Computed values

At the r²SCAN level, TlAuS2 (P4bm) shows a volume of 25.4 Å³ per atom.

According to r²SCAN, a (100)-oriented surface of Sr11As6O2 (No. 115) (remark: may be polar) has a surface energy of 0.75 J/m².

According to HSE06+D3, Cs2LiGaAs2 (No. 64) has a calculated least direct gap of 1.47 eV, a calculated band gap with spin-orbit coupling of 1.34 eV, a density of 5.13 g/cm³ and an energy above competing phases of -56 meV/atom.

At the HSE level, Pb4Al2O7 (No. 147) shows a calculated band gap of 2.43 eV.

At the DFT-LDA level, a (100)-oriented surface of ZrIrZn (No. 63) shows a surface energy of 1.70 J/m².

According to the study of adsorption in HSE06 (starting from r2SCAN+rVV10's structures), the (001) surface of Cd2In2Te5 (C2) has an adsorption energy of O by HSE06 of 2.19 eV, an adsorption energy of S by HSE06 of 0.59 eV and an adsorption energy of O less that of S by HSE06 of 1.59 eV.

According to HSE, CaCN2 (No. 166) has a net magnetic moment of 0.00 μB per atom.

At the r²SCAN level, ZrTiSi (No. 139) shows a bulk modulus of 134 GPa.